Simulation summary

[rVV10] MnCo3 [P-6m2] (remark: doubtful): volume = 10.8 Å³ per atom
[GGA-PBEsol] MnFe2PtNi4 [P4/mmm]: net magnetic moment = 1.36 μB per atom
[PET-OMat-S (machine-learned potential)] Os4O5 [Cmcm]: volume = 12.7 Å³ per atom
[optB88-vdW] Pb4Cd2Te5Se [C2/m], (001) in-plane biaxial strain of -3%, no out-of-plane cell relaxation: theoretical band gap = 0.00 eV
[GGA-PBEsol] MgZn2S3 [P-3m1]: volume = 16.3 Å³ per atom
[r²SCAN+D4] CuAsO4 [C2/m] (remark: doubtful): mean electron effective mass = 5.09 electron masses
[HSE12] W2TiS2Se4 [P3m1], -3.6% uniaxial strain along [11-20]: theoretical band gap = 0.00 eV
[HSE] LaAgOSe [P4/nmm]: theoretical band gap = 2.31 eV
[r²SCAN] BaSiSe3 [C2/m]: volume = 29.2 Å³ per atom
[rVV10] NOCl (nitrosyl chloride) [Pnma]: volume = 17.8 Å³ per atom
[WC] CaPdP [P63/mmc], on the lattice of SrPdP: density of states within about 0.2 eV of the Fermi level = 0.527 states/eV per atom
[GGA-PBEsol] CoMn2TiO6 [R3] (remark: doubtful: differences from other cells or methods may come from unequal k-meshes, smearings or other settings): elastic constant C44 = 21.36 GPa